Q: What does PBE+D4 give for HgO [P3221]?
A: The formation energy per atom is -0.33 eV/atom.
Experiment gives it a formation enthalpy of -89.54 kJ/mol (red hexagonal).

Q: What does SCAN give for Cd2SSe [#26] (Pmc21 order with 25% unlike pairs) (remark: doubtful: it includes the strain energy of another functional's geometry)?
A: The formation energy per atom is -0.72 eV/atom.

Q: What does DFT-r2SCAN give for cubic CsPbF3 [Pm-3m]?
A: The formation energy per atom is -2.69 eV/atom.

Q: What does DFT-PBEsol give for IrAs (iridium arsenide) [#194]?
A: The formation energy per atom is -0.11 eV/atom.

Q: What does PW91 give for HfZrPdP (hafnium zirconium palladium phosphide) [#11]?
A: The formation energy per atom is -0.95 eV/atom.

Task: estimate the DFT-r2SCAN result for Li2TaNbO6 (lithium tantalum niobium oxide) [#12] (remark: doubtful: it includes the strain energy of another functional's geometry).
Answer: formation energy per atom -2.77 eV/atom

Q: What does DFT (LDA) give for MoRe3 intermetallic [#187] (remark: doubtful: it includes the strain energy of another functional's geometry)?
A: The formation energy per atom is 0.13 eV/atom.

Q: What does PBE+U give for Eu5Si2Bi2 [#64]?
A: The formation energy per atom is -0.62 eV/atom.

Q: What does SCAN give for HfZr4O10 (hafnium zirconium oxide) [#139] (remark: doubtful: it includes the strain energy of another functional's geometry)?
A: The formation energy per atom is -3.80 eV/atom.

Q: What does DFT-r2SCAN give for VNbO4 (vanadium niobium oxide) [#65] (remark: doubtful: it includes the strain energy of another functional's geometry)?
A: The formation energy per atom is -2.76 eV/atom.

Q: What does DFT-PBEsol give for Sr2BiNbTe6 (strontium bismuth niobium telluride) [#164]?
A: The formation energy per atom is -0.57 eV/atom.

Q: What does DFT-PBE give for Ge3Si3N8 [#146]?
A: The formation energy per atom is -0.47 eV/atom.

Q: What does MS2 give for ScReC2 (scandium rhenium carbide) [#194] (remark: doubtful: it includes the strain energy of another functional's geometry)?
A: The formation energy per atom is -0.36 eV/atom.

Q: What does RPBE give for Cu3Si (copper silicide) [#187]?
A: The formation energy per atom is 0.08 eV/atom.
Measurements on Cu3Si (phase not stated) find a formation enthalpy of -13.6 kJ/mol.

Task: estimate the DFT (LDA) result for rock-salt NaI (remark: doubtful: it includes the strain energy of another functional's geometry).
Answer: formation energy per atom -1.54 eV/atom
Experiment gives it a formation enthalpy of -288 kJ/mol (298 K).

Task: estimate the DFT-PBE result for CdHgZnTe3 (cadmium mercury zinc telluride) [#156].
Answer: formation energy per atom -0.34 eV/atom